Calculated properties

1. Ba2 O4 V1 [I4/mmm], (001) face, t_film = 6.6 Å: HSE06 magnetic moment per atom 0.14 Bohr magnetons per atom
2. Cr1 F6 Mg1 Rb1 [P312], (112̄0) face, t_film = 5.2 Å: HSE06 γ_surf 0.61 J m⁻²
3. Mo3 Ru7 Ti3 [R3m]: r2SCAN a 5.058 Å, c-axis lattice parameter 26.46 Å
4. Ag2 Be1 Se4 Si1 [I4̄], Te_Se center, 1/16 substitution: HSE06 calculated largest spacing between adjacent energy levels near the Fermi level 2.371 eV, calculated energy gap between occupied and unoccupied states 2.371 eV
5. Mo1 Te2 [P6̄m2], free-standing 2D crystal, layer count 4: r2SCAN+rVV10 cleavage energy Ecl 0.24 J m⁻²
6. Rh5 V1 [Cmmm], (010) face, t_film = 5.6 Å: v2-sregTM density of electronic states g(E) within roughly 0.2 eV on either side of the Fermi level 0.970 states/eV per atom
7. Ge2STe [Cc], neutral Li interstitial, 32-atom cell: PBEsol largest displacement of a host atom 0.443 Å
8. Al3 Ga2 N4 P1 [R3m]: LDA density of electronic states g(E) within roughly 0.4 eV on either side of the Fermi level 0.078 states/eV per atom